Simulation summary

monoclinic fergusonite-type holmium orthoniobate; r²SCAN; elastic shear modulus 66 GPa; elastic modulus (E) 173 GPa
(0001) Pt₃Se₄ surface [No. 166]; the study of adsorption in BEEF-vdW (on RPBE's structures); BEEF-vdW error estimate for E_ads(O) 0.07 eV; BEEF-vdW uncertainty in the adsorption energy of OOH 0.27 eV; Bayesian error estimate (BEEF-vdW) for the difference in oxygen and OOH adsorption energies 0.21 eV